Mg3Al2P4 (space group C2/c), at 1.5 GPa; HSE06; volume: 19 Å³ per atom
Zn5MnPt6 (space group Immm, #71); HSE12 (remark: not the ground state); computed band gap: 0.0 eV